RuO2* → RuO* + O* on Ru(0001) precovered with 3.9 C/nm², 1.02 nm² surface supercell by r2SCAN+rVV10//rev-vdW-DF2 (remark: the same calculation in rev-vdW-DF2 missed its lab check on clean surfaces' barriers; the search may have missed a lower arrangement of the layer) → activation barrier relative to the adsorbed reactant 0.40 eV
reaction Mo(C6H6)(CO)3* → Mo(cyclo[CCHCHCHCHCH])(CO)3* + H* on Mo(110) by optB88-vdW//rev-vdW-DF2 (remark: the same calculation in rev-vdW-DF2 missed its lab check; it probably has a faster way to split) → activation barrier relative to the adsorbed reactant 1.22 eV, apparent activation barrier, referenced to the gas-phase reactant -3.84 eV